tetragonal BiSrSe2F [P4/nmm], 2D slab, layer count 2
functional: HSE06+D3
computed bandgap energy: 0.71 eV

orthorhombic HfAg2BaSe4(010) surface [I222], film thickness 11.4 Å
functional: SCAN
computed bandgap energy: 1.66 eV

monoclinic Li2BrI(010) surface [Cm], film thickness 10.8 Å
functional: HISS
computed bandgap energy: 5.87 eV

ZrWSi [Pnma], (001) surface, 8.2 Å film
functional: DFT-r2SCAN
computed bandgap energy: 0.00 eV

tetragonal AuPtLaSi2(100) surface [P4/nmm], film thickness 12.9 Å
functional: SCAN+rVV10
computed bandgap energy: 0.00 eV

Mo5S3Se7 [Cm], sheet, 2 layers
functional: HSE06+D3(BJ)
computed bandgap energy: 1.65 eV

orthorhombic Cd3Se2Te [Fdd2]
functional: DFT-r2SCAN
computed bandgap energy: 0.99 eV

tetragonal AlCuNi2 [I4/mmm]
functional: DFT (LDA)
computed bandgap energy: 0.00 eV